Q: What does HSE06 give for the Y self-interstitial in Y₂Ba₂O₅ (C2/m)?
A: The (3+/2+) triple donor level above the valence band is 4.02 eV and the (3+/2+) triple donor level below the conduction band is 0.33 eV.

Task: estimate the r2SCAN with HSE06 band edges result for interstitial Cr in Pb2ZrTiO6 (R3m) (remark: further charges may be stable).
Answer: (3+/2+) triple donor level above the valence band 1.93 eV and (3+/2+) triple donor level below the conduction band 1.96 eV

Task: estimate the r²SCAN result for a Li dopant on a Ga site adjacent to a B dopant on a Ga site in wurtzite gallium nitride (remark: the host may rearrange around B_Ga–Li_Ga(+2); the host may rearrange around B_Ga–Li_Ga(+1)).
Answer: (2+/+) double donor level above the valence band -0.62 eV

Task: estimate the HSE06 result for a Gd dopant on a Hg site in Cd₃HgTe₄ (P-43m) (remark: 4f levels left out).
Answer: (+/0) donor level above the valence band 1.12 eV and (+/0) donor level below the conduction band 0.00 eV

Q: What does r2SCAN with HSE06 band edges give for a S vacancy defect in Al₂Cu₂TeS₃ (C2) (Wyckoff site 4c, atomic coordinates 0.25, 0.28, 0.74) (remark: further charges may be stable)?
A: The (2+/0) transition level above the valence band is 0.66 eV, the (2+/0) transition level below the conduction band is 1.72 eV, the (0/-) acceptor level above the valence band is 1.79 eV and the (0/-) acceptor level below the conduction band is 0.59 eV.

Q: What does HSE06 give for Cl on C's site next to interstitial H in 4H-SiC (P63mc)?
A: The (2+/+) double donor level above the valence band is 2.26 eV, the (2+/+) double donor level below the conduction band is 0.88 eV, the (+/0) donor level above the valence band is 2.62 eV, the (+/0) donor level below the conduction band is 0.52 eV, the (0/-) acceptor level above the valence band is 3.01 eV and the (0/-) acceptor level below the conduction band is 0.13 eV.

Task: estimate the r2SCAN with HSE06 band edges result for Cd on Cu's site in Cu2CdGeSe4 (Pmn21).
Answer: (+/0) donor level above the valence band 0.93 eV and (+/0) donor level below the conduction band 0.01 eV

Task: estimate the r2SCAN with HSE06 band edges result for a F dopant on an O site in Bi₁₂GeO₂₀ (I23) (Wyckoff site 8c, atomic coordinates 0.3, 0.3, 0.3).
Answer: (+/-) transition level above the valence band 3.32 eV and (+/-) transition level below the conduction band 0.30 eV

Q: What does r2SCAN with HSE06 band edges give for a N dopant on an O site in SnGeO₄ (Cmmm) (Wyckoff position 4h (0.21, 0, 0.5)) (remark: further charges may be stable)?
A: The (0/-) acceptor level above the valence band is 2.29 eV and the (0/-) acceptor level below the conduction band is 0.68 eV.

Q: What does r2SCAN with HSE06 band edges give for Fe on Hf's site in HfO2 (Pca21)?
A: The (2-/3-) triple acceptor level above the valence band is 5.40 eV, the (2-/3-) triple acceptor level below the conduction band is 0.69 eV, the (3-/4-) transition level above the valence band is 5.57 eV and the (3-/4-) transition level below the conduction band is 0.52 eV.

Task: estimate the HSE06 result for a Fe dopant on a Mg site in Zn₂MgSe₃ (Cc).
Answer: (+/0) donor level above the valence band 0.44 eV and (+/0) donor level below the conduction band 2.34 eV

Q: What does r2SCAN with HSE06 band edges give for an In vacancy defect in In₂Ca₃Si₃O₁₂ (Ia-3d)?
A: The (2-/3-) triple acceptor level above the valence band is 2.71 eV and the (2-/3-) triple acceptor level below the conduction band is 2.96 eV.

Q: What does r2SCAN with HSE06 band edges give for Al at a substitutional site in germanium-I?
A: The (0/-) acceptor level above the valence band is 0.01 eV and the (0/-) acceptor level below the conduction band is 0.75 eV.
When Ge (Fd-3m) is measured, the defect level above the valence band is 11 meV (for Al, acceptor ionization energy) and the defect level above the valence band is 0.01 eV (for Al, acceptor ionization energy).

Task: estimate the r2SCAN+rVV10 with HSE06 band edges result for a Br dopant on a S site in CuCsS₄ (P2₁2₁2₁) (4a position with (x, y, z) = (0.18, 0.9, 0.1)).
Answer: (+/0) donor level above the valence band 0.61 eV, (+/0) donor level below the conduction band 2.24 eV, (0/-) acceptor level above the valence band 1.35 eV and (0/-) acceptor level below the conduction band 1.50 eV

Task: estimate the DD-RSH-CAM result for antisite Sr on the Sc sublattice in ScSr₃P₃ (P2₁/c).
Answer: (3+/-) transition level above the valence band 0.82 eV and (3+/-) transition level below the conduction band 1.86 eV

Q: What does r2SCAN+rVV10 with HSE06 band edges give for a Sn dopant on a Bi site in orthorhombic BiSbSe₃ (remark: further charges may be stable)?
A: The (+/-) transition level above the valence band is 0.49 eV and the (+/-) transition level below the conduction band is 0.85 eV.